With DFT (PBE), we obtain for Au6Cl2STe (space group C2, #5) an avg. 1NN shell distance (Au site) of 2.796 Å.